Task: estimate the r2SCAN result for 4H-SiC (P63mc) with Te on 2.78% of the Si sites (1.3×10²¹ cm⁻³) (periodic array of neutral dopants, site beside 4 C (quasi-cubic), at the undoped r2SCAN lattice, third-lowest competing form, site symmetry 3m) (remark: not checked against measurements).
Answer: energy relative to the preferred form with site symmetry m 0.30 eV, mean nearest-neighbour distance of tellurium 2.122 Å, minimum nearest-neighbour distance of Te 2.121 Å, max. Te NN distance 2.123 Å and Te displacement from the substitutional site 0.01 Å

Task: estimate the r2SCAN result for β-Ga2O3 (C2/m) with H on 2.78% of the O sites (1.6×10²¹ cm⁻³) (periodic array of neutral dopants, site beside 3 Ga (1 of them tetrahedral), at the undoped r2SCAN lattice, lowest competing form, moved to the site beside 3 Ga (2 of them tetrahedral), site symmetry m) (remark: not checked against measurements).
Answer: energy relative to the preferred form with site symmetry m 0.16 eV, mean nearest-neighbour distance of hydrogen 1.958 Å, minimum nearest-neighbour distance of H 1.721 Å, max. H NN distance 2.433 Å and H displacement from the substitutional site 0.29 Å

Q: What does r2SCAN give for Si3Ge (P-4m2) with N on 12.5% of the Ge sites (1.5×10²¹ cm⁻³) (ordered alloy, periodic array of neutral dopants, at the undoped r2SCAN lattice, a competing form, site symmetry -42m) (remark: not checked against measurements)?
A: The energy relative to the preferred form with site symmetry m is 0.23 eV, the mean nearest-neighbour distance of nitrogen is 2.046 Å and the N displacement from the substitutional site is 0.00 Å.

Q: What does r2SCAN give for tetragonal SnO2 (P42/mnm) with 3.12% of the O atoms replaced by Br (1.7×10²¹ cm⁻³) (periodic array of neutral dopants, at the undoped r2SCAN lattice, a competing form, site symmetry mm2) (remark: not checked against measurements)?
A: The energy relative to the preferred form with site symmetry m is 0.04 eV, the mean nearest-neighbour distance of bromine is 2.449 Å, the minimum nearest-neighbour distance of Br is 2.415 Å, the max. Br NN distance is 2.466 Å and the Br displacement from the substitutional site is 0.07 Å.

Q: What does r2SCAN give for β-Ga2O3 (space group C2/m) doped with 1.6×10²¹ cm⁻³ Cl (2.78% substitution on the O sublattice) (periodic array of neutral dopants, site beside 3 Ga (1 of them tetrahedral), at the undoped r2SCAN lattice, lowest competing form, moved to the site beside 4 Ga, site symmetry m) (remark: not checked against measurements)?
A: The energy relative to the preferred form with site symmetry m is 0.65 eV, the mean nearest-neighbour distance of chlorine is 2.409 Å, the minimum nearest-neighbour distance of Cl is 2.346 Å, the max. Cl NN distance is 2.450 Å and the Cl displacement from the substitutional site is 0.35 Å.